Calculated properties

compound, symmetry, case, theory, remark, work function [eV]
FeCo2(110) slab, C2/m, thickness t = 3.4 Å, HSE, doubtful, 3.96